Computed values

Within r2SCAN meta-GGA, a Zn atom (bonded to 3 O; to 4 O without the defect; 2.38 Å from the defect) at an O vacancy holding two H (charge +2; as one H on metal and a hydroxyl; the missing O was bonded to 1 In, 1 Ga and 2 Zn; nearest metals Ga at 1.8 Å, In at 2.1 Å, Zn at 2.4 Å, Zn at 2.5 Å and In at 3.5 Å) in non-crystalline InGaZnO<sub>4</sub> formed by cooling at 270 kelvin per picosecond (remark: not checked against measurements; a learned potential made the glass; without the cell's charged background, about 0.2 eV higher per unit of positive charge; with the core hole its sign may differ) is found to have an initial-state Zn 1s binding-energy shift (relative to its element's mean in the defect-free film) of 0.65 eV and an initial-state Zn 1s binding-energy shift (relative to the same atom without the defect) of 0.61 eV.